DFT results

* orthorhombic GaCu$_{4}$La [Cmmm, no. 65]: r2SCAN near-Fermi-level density of states (DOS, window half-width ≈ 0.2 eV) 0.460 states/eV per atom, directionally averaged bare plasma frequency 5.072 eV, (ρλ)_avg over directions 11.50 10⁻¹⁶ Ω m²
* orthorhombic In$_{2}$CuAg [Amm2, no. 38]: PET-OMat-S (machine-learned potential) ΔH$_{f}$ 0.03 eV atom⁻¹
* rhombohedral Al$_{2}$CaP$_{2}$ [R$\bar{3}$m, no. 166]: PBEsol Voigt–Reuss–Hill shear modulus 45.88 GPa, Young's modulus (Voigt–Reuss–Hill average) 113.3 GPa, elastic stiffness c11 145.2 GPa, elastic stiffness c12 34.03 GPa, elastic stiffness c13 38.62 GPa, elastic stiffness c33 127.1 GPa
* tetragonal Cu$_{3}$YCa$_{2}$ [P4/mmm, no. 123], at the lattice parameters of Ca$_{2}$YZn$_{3}$: MS-B86bl computed VBM–CBM gap 0.00 eV
* Hf3BN2 [Immm]: HSE06 min. optical phonon freq. at Γ (imag. as negative) 124.2 cm⁻¹
* Nb3W2 [Fmmm]: PBEsol average volume per atom 16.7 Å^3/atom
* tetragonal Al$_{2}$AgNaS$_{4}$ [I$\bar{4}$, no. 82], biaxial ε$_{∥}$ = +1%, (001) plane: HISS computed VBM–CBM gap 4.14 eV
* orthorhombic Pb$_{3}$O$_{4}$ [Pbam, no. 55]: HSE06 computed direct gap E$_{g}$,dir 2.572 eV